First-principles data

| Compound | Symmetry | Case | Functional | Calculated band gap [eV] |
|---|---|---|---|---|
| Ni2Al3 | I4/mmm | +2.4% uniaxial strain along [100] | DFT-HSE06 | 0.0 |